Simulation summary

| compound | case | method | remark | result |
|---|---|---|---|---|
| Ga-Zn-O in the amorphous phase (Ga:Zn at. ratio 5:1) | O atom (bonded to 3 Ga; 3.64 Å from the defect) at an O vacancy holding two H (charge +2; as one H on metal and a hydroxyl; the missing O was bonded to 3 Ga; nearest metals Ga at 1.6 Å, Ga at 2.6 Å, Ga at 3.0 Å, Ga at 3.3 Å and Ga at 3.3 Å) | LAK on r²SCAN geometries | such values missed their lab check; a learned potential made the glass | ¹⁷O quadrupole coupling constant (C_Q) 5.33 MHz |
| N interstitial at the coincidence-site-lattice interface between IrAl(110) and O-terminated α-SiO2(0001) (quartz) | area per solute 1.27 nm², supercell with 10:6 surface cells, rotation angle 0°, in-plane strains in SiO2 of 1.4% and -0.6% | r2SCAN | not checked against measurements; an idealized interface, with no sites tried inside the SiO2; the partner has distorted; the host has moments that may be an artifact; the conductor would break within itself first; the fracture surfaces are metastable; the bare oxygen-rich face may have a lower form | interstitial-solute segregation energy to the IrAl fracture surface from bulk IrAl (negative for favorable segregation) -4.37 eV |
| Al(CH3CH(CH2)CH3)(hfac) adsorbed on Al/Cu-terminated θ-CuAl2(101) | hfac: hexafluoroacetylacetonate | rev-vdW-DF2 | - | d_max(Al-O) within the adsorbate 1.89 Å; d_max(O-C) within the adsorbate 1.45 Å; d_max(C-F) within the adsorbate 1.36 Å |
| hydroxylated α-Al2O3(0001), with 15.3 bridging OH per nm² | C atom (in C12H29N3Ta; bonded to 3 H and C; one of 7 alike) of the adsorbed product of the step O-H* + Ta(NtBu)(NEt2)3 → O-Ta(NtBu)(NEt2)2* + HNEt2, coverage 0.73 per nm² | r²SCAN ΔSCF on r²SCAN+rVV10 geometries | its lab check passed, but had no case like this; the product may have lower forms | C 1s BE (vs. E_vac of the adsorbate-free surface, one-point calibration to experiment) 288.72 eV |
| hydroxylated monoclinic HfO2(-111), with 2.3 terminal OH and 2.3 bridging OH per nm² | band of the O-H stretch of OH bonded to Hf and Zr (one mode per cell) at the reacting site after the step O-H* + ZrCl4 → O-ZrCl3* + HCl, 1.3 nm² cell | r²SCAN+rVV10 | the product may have lower forms | average bond length for the stretching mode 0.963 Å; longitudinal interatomic force constant (Cartesian IFC) of the bond 48.6 eV/Å² |
| a free-standing (010) film of 6 cation layers cut from polar orthorhombic (Pca21) ZrO2 | polar axis c, with 4 H2O taken up on each face per 27 Å² cell | LDA on r²SCAN+rVV10 geometries | not checked against measurements; some molecules are loosely bound and turn easily; sensitive to the arrangement of H | absolute electrostatic potential energy difference between the vacuum regions on either side of the slab 0.02 eV |
| amorphous InGaZnO_x (In/Ga/Zn molar ratio 10/1/1) | O atom (bonded to 4 In; 3.52 Å from the defect) at interstitial H (charge +1; as a hydroxyl; nearest metals Ga at 2.4 Å, In at 2.6 Å, In at 2.8 Å, In at 2.9 Å and Zn at 3.2 Å) | r2SCAN | such values missed their lab check; a learned potential made the glass; includes a lasting rearrangement of the glass | ¹⁷O quadrupole coupling constant (C_Q) 3.47 MHz; η (EFG) 0.19 |
| the aqueous equilibrium [Co(C2H3O2)(H2O)5]²⁺ + C2H3O2⁻ ⇌ [Co(C2H3O2)2(H2O)4]⁺ + H2O | ligand, in any protonation state: acetate | r²SCAN-D4/SMD//B3LYP-D4 with 12 explicit outer waters | the same calculation in ωB97M-V/SMD missed its lab check; the method's mean absolute error on like measurements is 2.9 log units | binding constant expressed as log10 K at 25 °C 5.3 |
| thermal ALD of NiSi on Ni/Si-terminated NiSi(010) (axes b < a < c) from Ni(CH2CHCH2)2, then SiH2I2 | doses: 10 Pa for 2 s then 100 Pa for 10 s, with 5 s purges | a mean-field microkinetic model on RPBE//rev-vdW-DF2 (worse than guessing on published processes) | this model missed its lab check; growth from the precursor alone may be false; the precursor already loosens a ligand as it lands; the model has no sink for the precursor's carbon, so any that stays limits growth; some by-products' volatility is assumed; saturation is unsure, as dense layers rebuild the surface; unlimited, CVD-like growth from an endless supply of gas, with solid C favoured; the amount may depend on the film's assumed reach; the precursor alone deposits more if its residues can form a compound | net Ni growth per cycle at 300 °C 10 atoms/nm²; net Si growth per cycle at 300 °C 9.8 atoms/nm² |
| tetragonal germanium dioxide | nearest-neighbor N_O–As_Ge pair, charge +1, spin 1/2, about Cs symmetry, nucleus: O with 3 Ge at 1.87 to 1.91 Å, 2.69 Å from the atom with the most spin, mean of 2 alike | HSE06 | - | local p-channel spin population (PAW-sphere projection) 0.014 electrons |
| clean RuAl(110) surface | ordered monolayer of the thiol C6H6S (R-SH → RS* + ½ H2, R = phenyl) | rev-vdW-DF2 | not checked against measurements; r2SCAN+rVV10's magnetism here may be an artefact; a small difference, which magnifies errors; at one density or more, a ring has leant over, and binds through its carbons | energy change per molecule added on taking the packing density from 3.19 to 3.99 per nm² (negative if energy is released) -1.4 eV |
| OH⁻ attack, with N(CH3)4⁺, on the Si-Si bond of SiH2-Si in water, at an edge site of a ten-atom Si cluster capped with H that models a Si(100) surface | associative reaction path, 1 M etchant as a preformed complex, 3 added explicit waters | PBE0-D3(BJ)/SMD//B3LYP-D4 | this method missed its lab check; no saddle was found, so a constrained structure stands in for it | relative Gibbs energy of TS2 (Si-Si cleavage, 25 °C, separated reactants = 0) 43.4 kJ mol⁻¹ |